Calculated properties

At the r2SCAN with HSE06 band edges level, v(S) in beta-CuSCN (P6_3mc, No. 186) (atomic chemical potentials pinned by the products of host decomposition) shows a defect formation energy at the valence band maximum (q = 0) of 0.80 eV. At the r2SCAN with HSE06 band edges level, Li(Mg) in cubic MgZn3S4 (P-43m, No. 215) (at the defect's most favorable μ limit) shows a defect formation energy at the valence band maximum (q = +2) of 1.55 eV, a defect formation energy at the valence band maximum (q = +1) of 0.83 eV, a defect formation energy at the valence band maximum (q = 0) of 1.12 eV and a defect formation energy at the valence band maximum (q = -1) of 1.70 eV. According to r2SCAN+rVV10 with HSE06 band edges, Nd substituting for Cu in I-copper tungsten sulfide (in the growth that favours it most) (remark: further charges may be stable) has a defect formation energy at the valence band maximum (q = +2) of 1.29 eV, a defect formation energy at the valence band maximum (q = +1) of 2.36 eV and a defect formation energy at the valence band maximum (q = 0) of 4.28 eV. At the r2SCAN with HSE06 band edges level, Ce(Zn) in monoclinic Zn3Mo2O9 (P2_1/m, No. 11) (Wyckoff position 2a at (0, 0, 0), chemical potentials most favourable to the defect) shows a defect formation energy at the valence band maximum (q = +2) of -3.15 eV and a defect formation energy at the valence band maximum (q = +1) of -0.97 eV.